First-principles data

Rb2PbP2O7 (space group #15)
functional: r²SCAN
energy of formation: -2.3 eV/atom

ErCo(CN)6·4H2O (space group #63)
functional: r²SCAN+rVV10
energy of formation: -0.6 eV/atom

ZnAl5S8 (space group #216)
functional: r²SCAN
energy of formation: -1.1 eV/atom

MnNiAs (space group #62)
functional: r²SCAN
energy of formation: -0.4 eV/atom

FrPtTl (space group #12)
functional: r²SCAN
energy of formation: -0.2 eV/atom

Sc12Cu5Bi (space group #71)
functional: r²SCAN
energy of formation: -0.2 eV/atom

Ti3Te5 (space group #2)
functional: r²SCAN+rVV10
energy of formation: -0.9 eV/atom

Ni2VSe3 (space group #11)
functional: r²SCAN+rVV10
energy of formation: -0.6 eV/atom

Ag3Bi4S8 (space group #12)
functional: r²SCAN
energy of formation: -0.2 eV/atom

Sc6NiGa5 (space group #65)
functional: r²SCAN
energy of formation: -0.6 eV/atom

C7H13NO2 (space group P-1)
functional: r²SCAN+rVV10
energy of formation: -0.4 eV/atom

Mg4RhGa (space group #140)
functional: r²SCAN
energy of formation: -0.3 eV/atom